## (0001)-oriented wurtzite AlN between short-circuited titanium-terminated TiN(111) electrodes, 8 cation planes thick, rock-salt TiN strained to fit the film, abrupt single-domain model, with 1/3 N removed for each outermost cation at its top interface
LDA on r2SCAN+rVV10 geometries results
remark: not checked against measurements
energy of the up-polarized state relative to the down-polarized state: 0.16 J m-2

## shorted PbTiO3-based FeCAP (P4mm phase, (001) orientation) with Rh(001) electrodes, 16 cation planes, TiO2/PbO terminated (bottom/top), fcc Rh electrodes strained to the film, abrupt monodomain model
PBEsol on r2SCAN+rVV10 geometries results
remark: not checked against measurements
energy of the up-polarized state relative to the down-polarized state: -0.75 J m-2